DFT results

AM05 predicts that the neutral F interstitial (Fᵢ) in Li₆AsSb in P6̄m2, No. 187 (24-atom simulation cell) has a calculated widest gap near the Fermi level of 0.509 eV and a calculated gap between filled and empty levels of 0.000 eV.

LDA predicts that Na at the Zn position (NaZn) in chalcopyrite ZnSnAs₂ in I4̄2d, No. 122 (1/8 substitution) (remark: doubtful) has a net spin moment of the cell of 0.003 μB and a largest spin moment on one atom of 0.000 μB.

GGA-PBEsol gives V₃Cr₅(110) in P4/mmm, No. 123 (film thickness 8.1 Å) a density of states within about 0.2 eV of the Fermi level of 0.935 states/eV per atom.

GGA-PBEsol gives LaAu₄ZnAl₂ in R3̄m, No. 166 a density of states within about 0.4 eV of the Fermi level of 0.394 states/eV per atom.

r²SCAN+SOC gives Ga substituting for Zn (8-fold site) in Ca2Ag4Zn3Al in C222 (1 in 9) (remark: doubtful) a density of states within about 0.4 eV of the Fermi level of 0.384 states/eV per atom.

GGA-PBEsol predicts that Mo at the Mn position (MoMn) in MnCo₂Al in Fm3̄m, No. 225 (1/8 substitution) has a density of states within about 0.4 eV of the Fermi level of 0.548 states/eV per atom, a spin polarisation near the Fermi level of 73.10 %, a net spin moment of the cell of 31.01 μB and a largest spin moment on one atom of 2.726 μB.

PET-MAD-S 1.6 (machine-learned potential) gives Ti at the Ta position (TiTa) in Ta₄AlGe in P4/mcc, No. 124 (1/16 substitution) a substitution energy of -0.2 eV.

LDA gives the (10-11) surface of alpha-Ti in P63/mmc (6.6 Å film) a density of states within about 0.2 eV of the Fermi level of 2.175 states/eV per atom.

GGA-PBEsol predicts that CdHgS₂(100) in Pna2₁, No. 33 (film thickness 7.2 Å) has a calculated smallest direct gap of 1.108 eV.

r²SCAN gives a neutral vacant vanadium site (Va(V)) (site 1 of 5) in V₁₁Ir in C2/m, No. 12 (in the vanadium-rich limit, using a cell of 24 atoms) a formation energy of 2.7 eV.

r²SCAN predicts that ZrIrP(101̄0) in P6̄2m, No. 189 (film thickness 11.0 Å) has a surface energy of 2.1 J/m2.

r²SCAN+rVV10 predicts that P at the Si position (PSi) (site 4 of 10) in SnGe₂Si₅ in P3m1, No. 156 (1/30 substitution) has a density of states within about 0.4 eV of the Fermi level of 0.137 states/eV per atom.

HSE06 predicts that Tl2TeCl2Br4 in C2/m has a calculated band gap of 2.9 eV.

r²SCAN+rVV10 gives SrMgGe₃(001) in Cmcm, No. 63 (film thickness 8.1 Å) a work function of 4.0 eV.

r²SCAN gives Cd at the Y position (CdY) in gamma-Y₂Si₂O₇ in P2₁/c, No. 14 (1/8 substitution) a lattice constant a of 4.709 Å, a lattice constant b of 10.84 Å, a lattice constant c of 5.590 Å, a mean distance from the doped site to its 6 nearest neighbours of 2.298 Å and a change in volume per atom of -0.025 %.

HSE12s gives a sheet of NpO₂F₂ in R3̄m, No. 166 (1 monolayer) a net magnetic moment of 0.2 μB/atom.